Calculated properties

Task: estimate the hybrid DFT (HSE06) result for the (010) facet of ZnInGeAs3 (#8) (4.1 Å slab) (remark: doubtful: it includes the strain energy of another functional's geometry).
Answer: surface energy per unit area 0.44 J m⁻²

Task: estimate the DFT (PBEsol) result for the (11-20) facet of Sr2PtAl (#160) (10.8 Å slab).
Answer: surface energy per unit area 0.71 J m⁻²

Q: What does r2SCAN+rVV10 give for Zn_{Sc} in scheelite-type ScVO4 (1 out of 10)?
A: The energy of substitution is 8.43 eV.

Task: estimate the hybrid DFT (HSE06) result for InAl3As4 (P-4m2).
Answer: calculated widest DOS gap near the Fermi level EF 1.762 eV and calculated highest occupied to lowest unoccupied eigenvalue gap 1.762 eV

Task: estimate the DFT (r2SCAN) result for the (11-20) facet of NiCuF6 (#148) (7.3 Å slab) (remark: doubtful).
Answer: total magnetic moment per atom 0.21 μB/atom

Q: What does PBEsol+D3 give for Sb_{Te} (site 5 of 6) in MgCd4ZnTe6 (#156) (x_Sb = 4.17%) (remark: doubtful: the moment doesn't fit the electron count, so bands are partly filled on this k-mesh)?
A: The net μ_spin per cell is 0.555 μ_B and the largest local magnetic moment (spin contribution) is 0.211 μ_B.

Task: estimate the DFT (LDA) result for Zr3Ti3Ge2Si (#189).
Answer: calculated bandgap energy 0.00 eV

Q: What does DFT (r2SCAN) give for ScIn3GaN5 (#160)?
A: The hole eff. mass (directional harmonic avg.) is 0.573 m0.

Q: What does hybrid DFT (HSE06) give for Cu_{Al} in B2 RuAl (1 out of 16)?
A: The electronic density of states near the Fermi level (within about 0.4 eV) is 0.618 states/eV per atom.

Task: estimate the DFT (LDA) result for Cr_{i}^{×} in CrSnO2 (#194) (supercell size: 32 atoms).
Answer: electronic density of states near the Fermi level (within about 0.4 eV) 0.210 states/eV per atom, spin polarization P close to the Fermi level 12.77 %, net μ_spin per cell 26.83 μ_B and largest local magnetic moment (spin contribution) 3.179 μ_B

Task: estimate the r2SCAN+rVV10 result for Bi_{Te} in SrLaAgS2Te (#63) (x_Bi = 16.7%) (remark: doubtful: the k-mesh, or the interpolation on it, may be too coarse).
Answer: net μ_spin per cell 0.333 μ_B and largest local magnetic moment (spin contribution) 0.093 μ_B

Q: What does hybrid DFT (HSE06) give for Lu substituting for Sc (site 3 of 4) in Sc5Ga3 (C2/m) (1 in 20)?
A: The energy of substitution is 0.04 eV.

Q: What does DFT (r2SCAN) give for a neutral Hf-on-V antisite in HfTiV8Si6 (C2) (32-atom cell)?
A: The electronic density of states near the Fermi level (within about 0.4 eV) is 0.713 states/eV per atom.

Task: estimate the MACE-MPA-0 (machine-learned potential) result for the (10-10) facet of Sr2Mg6Zn3 (#189) (7.4 Å slab).
Answer: surface energy per unit area 0.54 J m⁻²

Task: estimate the DFT (PBEsol) result for ZrMnZn3Cu (#160).
Answer: alloy formation enthalpy from the F-43m parent compounds ZrMnZn4 and ZrMnCu4 -26.35 meV per atom, Hill-averaged shear modulus GH 69.18 GPa, VRH-averaged elastic modulus E 176.3 GPa, largest normal-mode wavenumber at the simulation cell's Brillouin-zone center 337.2 1/cm, νH 0.274 and polycrystalline P-wave velocity 5.282 km s⁻¹

Task: estimate the hybrid DFT (HSE06) result for the (100) facet of GdF3 (#62) (9.8 Å slab).
Answer: E_vac − E_VBM 8.94 eV